First-principles data

formula, system, method, remark, result
"Ru(0001), with a quarter layer of O in hcp hollows (2×2)", "I atom (in HISi; bonded to Si, and to Ru of the surface) of reacted SiH2I2 (split into HISi (on O and Ru), H (on Ru) and I (on Ru)), coverage 0.99 per nm²", PBEsol ΔSCF on r2SCAN+rVV10 geometries, not checked against measurements; other products may be lower, "I 3d5/2 BE shift (after adding the work function of the surface without adsorbates, reference: I attached to Si in SiH2I2 vapor) -1.90 eV"
amorphous Si3N4 with areal densities of 4.3 × 10¹⁴ NH2/cm² and 4.3 × 10¹⁴ NH/cm², "I atom (bonded to Si of the surface; accepting an H bond from N) of reacted HfI4 (split into HfI3 (on N) and I (on Si)), surface coverage 0.86 nm⁻²", HSE06 ΔSCF on r2SCAN+rVV10 geometries, "not checked against measurements; one small patch, and a learned potential made the glass; the surface is metastable, as it has a lower form; other products may be lower", I 3d5/2 binding energy shift relative to I bonded to Hf in gas-phase HfI4 -2.72 eV